DFT results

With PBEsol on r²SCAN+rVV10 geometries, we obtain for an unsupported 6-cation-layer (100) slab cleaved from ferroelectric o-HfO2 (Pca21) (polar axis c, 1×2 cell, bare, doped with 1 Ti for Hf per 51 Å² cell, dopants in the outermost cation layer) (remark: the same calculation in r2SCAN+rVV10 missed its lab check; the doped film is only metastable with the dopants in the middle) a ΔE_seg(Ti) referenced to the slab centre (favourable if < 0) of -0.916 eV per Ti.